Within HISS, near-interfacial O_i defect in an a-Al2O3/a-InGa3Zn2O8 stack (host a-InGa3Zn2O8, depth from interface 1: 0.2 Å, bonded neighbors: 1 O at q = +2, 2 Ga and 2 Zn at q = -2) (remark: one site in one model; a metastable level in HSE06; its depth differs with its charge; the same calculation in HSE06 missed its lab check) is found to have a thermodynamic transition level ε(-1/-2) relative to the valence band maximum of amorphous InGa3Zn2O8 of 2.19 eV.